DFT results

Within r2SCAN, wolframite InTaO4 [P2/c] (at 300 K) is found to have a lattice thermal conductivity κ_L in the a direction of 13 W/(m·K), a κ_L along b of 9.5 W/(m·K) and a lattice thermal conductivity along the c axis of 16 W/(m·K). Within r2SCAN, RbNdP4O12 [C2/c] (temp. 600 K) is found to have a phonon thermal conductivity of 0.92 W/(m·K), an isotope-pure lattice thermal conductivity (LTC) of 0.92 W/(m·K), a lattice thermal conductivity κ_L for 100 nm grains of 0.89 W/(m·K), a lattice thermal diffusivity of 0.37 mm²/s, a C_V per unit volume of 2.52 MJ/(m³ K) and a mode-heat-capacity-weighted average anharmonic linewidth as a percentage of frequency of 6.7. Within r²SCAN+rVV10, AlSiSe3 [P-31m] (temp. 300 K) is found to have a lattice thermal conductivity κ_L in the a direction of 11 W/(m·K), a κ_L along b of 11 W/(m·K) and a lattice thermal conductivity along the c axis of 1.7 W/(m·K). Within r2SCAN, SmAlO3 [Pnma] (temp. 300 K) is found to have a phonon thermal conductivity of 8.7 W/(m·K), an isotope-pure lattice thermal conductivity (LTC) of 8.8 W/(m·K), a lattice thermal conductivity κ_L for 100 nm grains of 5.5 W/(m·K), a lattice thermal diffusivity of 3.0 mm²/s, a C_V per unit volume of 2.91 MJ/(m³ K) and a mode-heat-capacity-weighted average anharmonic linewidth as a percentage of frequency of 1.9.